Simulation summary

DFT-r2SCAN predicts that orthorhombic KTiF<sub>5</sub> (space group Immm, no. 71) (on the lattice of KZrF5) has a lowest zone-centre optic mode frequency (negative when imaginary) of -259.4 cm^-1, a one-third of the trace of the high-frequency dielectric tensor of 1.932 and a static refractive index n(0) averaged over directions of 1.390.